{"compound": "diamond cubic Si", "space_group": "Fd-3m", "system": "interstitial Os, charge -1, spin 1/2, about D2d symmetry, nucleus: Si with 4 Si at 2.30 to 2.39 Å and 1 Os at 2.46 Å, 2.46 Å from the atom with the most spin, mean of 4 alike", "method": "DD-PBE0 on HSE06 geometries", "remark": "the isotropic part lacks core polarization", "isotropic hyperfine constant a(²⁹Si) [MHz]": -8.87, "silicon-29 dipolar hyperfine coupling constant (A∥ − A_iso)/2 [MHz]": -9.48}